DFT results

TiSi (Pnma), off-stoichiometric, +0.2 at.% Ti / PBEsol + transition-state theory with r²SCAN vibrations (remark: the same calculation in r2SCAN missed its lab check on diffusion in compounds; leaves out a mechanism that could be faster; a lower path may exist) / Arrhenius activation energy at 300 °C of the net-transport (not tracer) diffusivity of whole formula units (along c): 3.56 eV / log10 of the net-transport (not tracer) diffusivity of whole formula units in cm²/s at 100 °C (along c): -50.4 / log10 of the net-transport (not tracer) diffusivity of whole formula units in cm²/s at 300 °C (along c): -33.6 / log10 of the net-transport (not tracer) diffusivity of whole formula units in cm²/s at 400 °C (along c): -29.0
an isolated pair of neutral Ag and Ba atoms, lowest electronic state found, relative to the separate atoms / scalar-relativistic LDA (remark: not checked against measurements) / interaction energy (1.4 Å apart): 46.46 eV / interaction energy (1.5 Å apart): 30.25 eV / interaction energy (1.6 Å apart): 19.60 eV / interaction energy (1.8 Å apart): 7.846 eV / interaction energy (2 Å apart): 2.457 eV / interaction energy (2.2 Å apart): -0.063 eV
the gas-phase dissociative electron attachment e⁻ + Mg(NMe2)(OH) → Mg(OH)⁻ + NMe2 / PBE0-D3(BJ)//ωB97X-D3(BJ) (remark: not checked against measurements) / thermochemical threshold energy at 0 K: 1.53 eV
amorphous mixed oxide of indium, gallium and zinc in the atomic proportions 2:1:3, O atom (bonded to 1 In, 1 Ga and 2 Zn; 3.53 Å from the defect) at an O vacancy (charge +2; the missing O was bonded to 2 In and 1 Zn; nearest metals Zn at 2.1 Å, In at 2.2 Å, In at 2.3 Å, In at 3.3 Å and Zn at 3.5 Å) / r2SCAN (remark: not checked against measurements; a learned potential made the glass; without the cell's charged background, about 0.2 eV higher per unit of positive charge; with the core hole its sign may differ) / initial-state O 1s binding-energy shift (relative to its element's mean in the defect-free film): -0.10 eV / initial-state O 1s binding-energy shift (relative to the same atom without the defect): -0.04 eV